DFT results

DFT (r2SCAN) gives tetragonal Sc2ReIn (P4/mmm, No. 123) a net magnetic moment of 0.00 μB/atom.